Computed values

Task: estimate the GGA-PBEsol result for an oxygen-on-nitrogen substitution (O_N) in γ-Ge3N4 in Fd-3m, No. 227 (1 in 16).
Answer: lattice constant a 8.268 Å, mean distance from the doped site to its 4 nearest neighbours 2.066 Å and change in volume per atom 1.287 %

Task: estimate the GGA-PBEsol result for a mercury-on-gallium substitution (Hg_Ga) in GaAlAsSb in Pmm2, No. 25 (1 in 8).
Answer: lattice constant a 4.165 Å, lattice constant b 4.174 Å, lattice constant c 5.986 Å, mean distance from the doped site to its 4 nearest neighbours 2.679 Å and change in volume per atom 0.832 %

Task: estimate the PW91 result for the CdZnS2 (11-20) surface in R3m, No. 160 (5.9 Å film).
Answer: electron affinity 3.69 eV

Q: What does PET-MAD-S 1.6 (machine-learned potential) give for the Cu3Al4 (100) surface in C2/m, No. 12 (8.8 Å film)?
A: The surface energy is 1.10 J/m².

Task: estimate the PBEsol+SOC result for a film with its surfaces parallel to the (110) planes of LaAu (about 10 Å thick, with Sc for the outermost La).
Answer: density of states within about 0.2 eV of the Fermi level 0.920 states/eV per atom

Task: estimate the PBE+D3(BJ) result for an antimony-on-selenium substitution (Sb_Se) (site 1 of 2) in Al2Se2ClBr in Pmm2, No. 25 (under -1.2% of biaxial strain in the (001) plane (on the ordered crystal's own axes), 12.5% Sb).
Answer: lattice constant a 3.487 Å, lattice constant b 5.110 Å, lattice constant c 7.635 Å, mean distance from the doped site to its 4 nearest neighbours 2.680 Å and change in volume per atom 1.990 %

Task: estimate the GGA-PBE result for the Fe3Co (010) surface in Cmmm, No. 65 (5.9 Å film).
Answer: work function 4.01 eV

Task: estimate the vdW-DF result for a neutral W interstitial in WZrS4 in P-6m2 (24-atom cell, from the pure elements) (remark: doubtful: it includes the strain energy of another functional's geometry).
Answer: formation energy 1.43 eV

Q: What does WC give for a neutral interstitial fluorine atom (F_i) in MgZnO2 in P4/mmm, No. 123 (32-atom cell)?
A: The net spin moment of the cell is 1 μB and the largest spin moment on one atom is 0.565 μB.

Task: estimate the PBE0 result for the MgV2O6 (110) surface in C2/m, No. 12 (12.7 Å film).
Answer: ionization potential 8.73 eV

Q: What does GGA-PBEsol give for the PbSiC2 (11-20) surface in R3m, No. 160 (10.2 Å film)?
A: The calculated smallest direct gap is 0.478 eV.

Task: estimate the SevenNet-l3i5 (machine-learned potential) result for the (11-20) surface of LiGaTe2 in R3m (11.0 Å film).
Answer: surface energy 0.14 J/m²

Q: What does r2SCAN0 give for a neutral germanium vacancy (V_Ge) in SnGeSSe in R3m, No. 160 (28-atom cell) (remark: doubtful: the k-mesh, or the interpolation on it, may be too coarse)?
A: The calculated widest gap near the Fermi level is 0.585 eV and the calculated gap between filled and empty levels is 0.585 eV.

Q: What does GGA-PBE give for the rock-salt RbCl (001) surface (6.7 Å film)?
A: The ionization potential is 6.00 eV.

Q: What does MACE-MPA-0 (machine-learned potential) give for the YAlO3 (100) surface in Pnma, No. 62 (5.3 Å film)?
A: The surface energy is 1.21 J/m².

Q: What does RPBE give for the SrAl4 (100) surface in I4/mmm, No. 139 (8.9 Å film) (remark: doubtful: it includes the strain energy of another functional's geometry)?
A: The surface energy is 0.70 J/m².

Q: What does GGA-PBE give for the Rb2Cs2Se3S3 (010) surface in Cm, No. 8 (11.9 Å film)?
A: The ionization potential is 4.44 eV.

Q: What does GGA-PBE give for the fcc Pt (111) surface (6.9 Å film)?
A: The work function is 5.80 eV.
Experiment gives it a work function of 5.8 eV (single crystal, (111) face).

Task: estimate the PET-OMat-S (machine-learned potential) result for a neutral oxygen vacancy (V_O) in alpha-quartz GeO2 in P3_221, No. 154 (27-atom cell, Ge-rich).
Answer: formation energy 0.70 eV

Task: estimate the vdW-DF-C09 result for a film with its surfaces parallel to the (10-10) planes of NiZnSn2 (about 7 Å thick, with Al for the outermost Sn) (remark: doubtful).
Answer: density of states within about 0.2 eV of the Fermi level 0.464 states/eV per atom

Q: What does PBE+D3(BJ) give for a germanium-on-phosphorus substitution (Ge_P) in Al2NP in Cm, No. 8 (under -2.25% of biaxial strain in the (10-10) plane (on the ordered crystal's own axes), 1 in 8)?
A: The calculated gap between filled and empty levels is 0.000 eV.

Q: What does PBE+D3 give for a sheet of In2AlSe3?
A: The ionization potential is 5.80 eV.

Q: What does DFT-LDA give for the AuCu3Sn4 (010) surface in C2/m, No. 12 (6.4 Å film) (remark: doubtful: it includes the strain energy of another functional's geometry)?
A: The surface energy is 1.16 J/m².

Q: What does CHGNet 0.3.0 (machine-learned potential) give for the Tl (0001) surface in P6_3/mmc, No. 194 (13.9 Å film)?
A: The surface energy is 0.18 J/m².
In the lab, Tl (phase not stated) shows a mean surface energy of 0.562 J/m² (525 to 559 K).

Task: estimate the r²SCAN result for the (10-10) surface of wurtzite HgTe in P63mc (12.0 Å film).
Answer: mean distance to the nearest neighbour 2.798 Å, distance between the film's outermost nuclei 9.872 Å and shortest distance between two atoms 2.731 Å

Q: What does GGA-PBEsol give for the Mg2NiZnSn2 (11-20) surface in R3m, No. 160 (6.5 Å film)?
A: The work function is 4.16 eV.

Task: estimate the AM05 result for a neutral Te-on-In antisite (5-fold site) in a sheet of In2Al2Se3Te3 (20-atom cell) (remark: doubtful).
Answer: work function 4.70 eV

Q: What does r²SCAN give for In2Ga3As2N3 in C2, No. 5?
A: The mean electron effective mass is 0.04 electron masses.

Q: What does GGA-PBEsol give for GaAlN2 in Cm?
A: The lattice constant a is 11.55 Å, the lattice constant b is 3.147 Å and the lattice constant c is 7.457 Å.

Task: estimate the GGA-PBEsol result for InGaP2 in Cm.
Answer: hole mass (harmonic mean over directions) 0.180 m_e

Task: estimate the GGA-PBE result for K6InAs3 in P21/m.
Answer: formation energy -0.41 eV per atom

Task: estimate the r²SCAN result for MgCuO2 in P2_1/m, No. 11.
Answer: lattice constant a 7.442 Å, lattice constant b 2.861 Å and lattice constant c 7.462 Å